Simulation summary

RPBE on r2SCAN geometries predicts that the silicon recoil atom in cubic ordered Si0.5Ge0.5 (F-43m, cubic) (single 18.8 eV recoil event, 4 Ge nearest neighbours, 144-atom supercell at 0 K, initial velocity ~3° from [100] and 53° from the vector to one of those neighbours, aimed to miss the Ge atom 4.2 Å ahead by 1.8 Å) (remark: not checked against measurements) has an energy stored in the relaxed damage of 6.62 eV.